DFT results

compound, space group, system, method, remark, result
cubic Cu-Sn compound CuSn2, Fm-3m, -, HSE06, doubtful, density of states within about 0.4 eV of the Fermi level 0.469 states/eV per atom
tetragonal Hf-Ni-Sn compound HfNi6Sn, P4/mmm, "neutral V(Hf) center, simulation box of 32 atoms", PBEsol, -, density of states within about 0.4 eV of the Fermi level 1.015 states/eV per atom; spin polarisation near the Fermi level -4.28 %; net spin moment of the cell 0.723 μB; largest spin moment on one atom 0.048 μB
monoclinic WMo3P6As2, Cm, "Si(P) center (site 2 of 6), 1/18 substitution", r2SCAN, -, density of states within about 0.4 eV of the Fermi level 0.204 states/eV per atom
Ti2AgAl3, C2/m, -, r2SCAN-L, -, density of states within about 0.4 eV of the Fermi level 0.519 states/eV per atom
hexagonal Ru-Rh compound Ru4Rh3, P63/m, "neutral V(Rh) center, simulation box of 28 atoms", r2SCAN+SOC, -, density of states within about 0.4 eV of the Fermi level 1.009 states/eV per atom
tetragonal Sr-Y-Sn compound SrY2Sn9, P4/mmm, "Sb(Sn) center (site 1 of 4), 1/18 substitution", HSE06, -, density of states within about 0.4 eV of the Fermi level 0.443 states/eV per atom
monoclinic RuOsPO5, C2/c, -, PBEsol, -, density of states within about 0.4 eV of the Fermi level 0.193 states/eV per atom; energy of mixing from Os2PO5 and Ru2PO5 in the I41/amd structure -6.278 meV/atom
tetragonal Ti2Pd2Au2InAl, P-4m2, "neutral In(Al) center, simulation box of 32 atoms", r2SCAN+SOC, -, density of states within about 0.4 eV of the Fermi level 0.543 states/eV per atom
trigonal VSiC2, P3m1, "Bi(Si) center (site 2 of 3), 1/12 substitution", PBEsol, -, density of states within about 0.4 eV of the Fermi level 0.376 states/eV per atom
tetragonal La-Ag-Bi compound La2AgBi, P4/mmm, "neutral Ag(Bi) center, simulation box of 32 atoms", MS0, -, density of states within about 0.4 eV of the Fermi level 0.887 states/eV per atom
VPt3, Pm-3m, "Zr substituting for Pt, 1 in 24", r2SCAN, -, density of states within about 0.4 eV of the Fermi level 0.838 states/eV per atom; spin polarisation near the Fermi level 65.31 %; net spin moment of the cell 13.52 μB; largest spin moment on one atom 1.796 μB
tetragonal Mg-Sc-Cu compound Mg2ScCu, P4mm, "Zn(Mg) center (4-fold site), 12.5% Zn substitution", HSE06, -, density of states within about 0.4 eV of the Fermi level 0.436 states/eV per atom
Sr2Ti2O5, P4/mmm, "neutral Sr interstitial, 36-atom cell", r2SCAN+SOC, -, density of states within about 0.4 eV of the Fermi level 0.349 states/eV per atom
Hf2Si, I4/mcm, "Sn substituting for Si, 1 in 8", MS1, -, density of states within about 0.4 eV of the Fermi level 0.447 states/eV per atom
tetragonal Y-Ir-Ga compound Y2IrGa, P4/mmm, "neutral V(Y) center, simulation box of 32 atoms", HSE06, -, density of states within about 0.4 eV of the Fermi level 0.481 states/eV per atom
EuRhSi3, I4mm, -, HSE12, -, density of states within about 0.4 eV of the Fermi level 0.295 states/eV per atom; spin polarisation near the Fermi level 7.98 %; largest spin moment on one atom 6.873 μB
hexagonal zirconium monotelluride, P-6m2, "Na(Zr) center, 6.25% Na substitution", optB88-vdW, -, density of states within about 0.4 eV of the Fermi level 0.516 states/eV per atom
fcc iridium, Fm-3m, "Na(Ir) center, 1/27 substitution", HSE06, -, density of states within about 0.4 eV of the Fermi level 0.693 states/eV per atom
orthorhombic Pd-Au compound Pd13Au3, Amm2, "Ni(Pd) center (site 1 of 7), 1/26 substitution", HSE06, -, density of states within about 0.4 eV of the Fermi level 0.534 states/eV per atom; largest spin moment on one atom 1.512 μB
TiIrGe, P-62m, -, vdW-DF-cx, -, density of states within about 0.4 eV of the Fermi level 0.711 states/eV per atom
C40 niobium digermanide, -, "neutral Ge(Nb) center, simulation box of 27 atoms", AM05, -, density of states within about 0.4 eV of the Fermi level 0.367 states/eV per atom
orthorhombic Mn-Cu-Pt-Pd compound MnCuPt8Pd6, Cmmm, -, r2SCAN, -, density of states within about 0.4 eV of the Fermi level 1.064 states/eV per atom; spin polarisation near the Fermi level 2.24 %; largest spin moment on one atom 4.009 μB
orthorhombic Ni10Si2Se3S, Amm2, -, SG4, -, density of states within about 0.4 eV of the Fermi level 0.562 states/eV per atom
cubic zirconium nickel germanide Zr4Ni7Ge6, Im-3m, -, HISS, -, density of states within about 0.4 eV of the Fermi level 0.588 states/eV per atom
monoclinic Pt3Si, -, "In(Si) center, 1/8 substitution", r2SCAN, -, density of states within about 0.4 eV of the Fermi level 0.356 states/eV per atom
tetragonal Ta-Pd-Al compound TaPd5Al, P4/mmm, "neutral He(i) center, simulation box of 28 atoms", MS-B86bl, -, density of states within about 0.4 eV of the Fermi level 0.439 states/eV per atom
cubic titanium palladium antimonide Ti6PdSb, Pm-3, "Mg(Ti) center, 4.17% Mg substitution", PBEsol, -, density of states within about 0.4 eV of the Fermi level 1.153 states/eV per atom
LaGa2Ge2, P-3m1, -, r2SCAN, -, density of states within about 0.4 eV of the Fermi level 0.318 states/eV per atom
tetragonal Ca-Ti-Nb-Ir compound CaTiNbIr2, I-4m2, -, HSE06, -, density of states within about 0.4 eV of the Fermi level 0.493 states/eV per atom
orthorhombic Sr-Mg-Rh compound SrMg2Rh, Cmcm, "Ca(Mg) center, 1/16 substitution", PBEsol, -, density of states within about 0.4 eV of the Fermi level 0.515 states/eV per atom
InGaSb2, C222, "neutral Ga vacancy (site 2 of 2), 36-atom cell", HSE06, -, density of states within about 0.4 eV of the Fermi level 0.366 states/eV per atom
Hf2Zr3TiN6, C2/m, -, SOGGA, -, density of states within about 0.4 eV of the Fermi level 0.369 states/eV per atom